Computed values

[r2SCAN+rVV10] amorphous SiO2 with 4.1 OH per nm², reaction C5H9O2* + H2 → tBuCOOH + H* at a full inhibitor layer of pivalic acid (bound by tBuCOOH + OH* → C5H9O2* + H2O; 2.8 per nm²), 1.45 nm² cell (remark: one patch of a glass that a learned potential made; the slab has a lower form): H–O separation at the saddle point for the bond that forms = 1.34 Å, H–Si separation at the saddle point for the bond that forms = 1.74 Å, interatomic H–H distance at the TS for a bond that breaks = 0.91 Å, d_TS(O–Si) of the bond cleaved in the reaction = 1.77 Å, TS imaginary frequency (lower bound) = 749 cm⁻¹, zero-point energy correction to the transition-state energy relative to the separated reactants = 0.14 eV